1. gaseous SnCl3(py), name: trichloro(pyridine)tin: ωB97M-V//ωB97X-D3(BJ) (remark: not checked against measurements) adiabatic electron affinity (the anion is in loosely held pieces) 3.65 eV
2. amorphous InGaZnO4, Zn atom (bonded to 4 O; 2.04 Å from the defect) at an O vacancy holding one H (charge -1; as H on metal; the missing O was bonded to 2 Ga and 2 Zn; nearest metals Zn at 2.0 Å, Ga at 2.0 Å, Zn at 2.0 Å, Ga at 2.4 Å and Zn at 3.3 Å): DFT-r2SCAN (remark: such values missed their lab check; a learned potential made the glass; metals trap two of the electrons, and in HSE06 such forms are almost never as stable as charge +1) quadrupole coupling C_Q of ⁶⁷Zn 29.4 MHz, field-gradient asymmetry η 0.81
3. polar orthorhombic (Pca21) Hf₀.₅Zr₀.₅O₂ with Sc on 6.25% of the cation sites and compensating vacancies on 1.56% of the O sites, (111) thin film under -1% epitaxial strain, equal biaxial, one Hf₁₅Zr₁₅Sc₂O₆₃ SQS supercell, single-domain, Cartesian 1 along the longest lattice vector of the polar cell, 3 along +P with fluorite as the zero of polarization: r²SCAN+rVV10 clamped-ion piezoelectric constant e33 0.61 C/m², internal-strain part of the piezoelectric constant e33 -2.02 C/m², clamped-ion elastic constant C33 445 GPa
4. WSi2 (I4/mmm), cleavage on the (110) plane, C11b structure, cut between atomic planes 2.27 Å apart, with W and Si outermost on both sides: DFT-r2SCAN (remark: not checked against measurements) relaxed work of separation (both faces together, in the 1×1 cell) 4.89 J/m², rigid work of separation (both faces together, unrelaxed) 5.17 J/m², peak traction (in rigid separation) 38.9 GPa, opening at the peak traction 0.54 Å, rigid work of separation per broken bond 0.95 eV